formula & symmetry & functional & result \\
\hline
K14Zn3As6O & R-3 & hybrid DFT (HSE06) & calculated band gap 1.3 eV \\
cotunnite-type stannous chloride (100) surface & - & r2SCAN+rVV10 & surface energy 0.3 J/m2 \\
HfTaSi (21$\bar{3}$1) surface & P$\bar{6}$2m & DFT (r2SCAN) & surface energy 2.4 J/m2 \\
SnGe$_{19}$Si$_{12}$ (100) surface & I$\bar{4}$3m & DFT (r2SCAN) & surface energy 1.2 J/m2 \\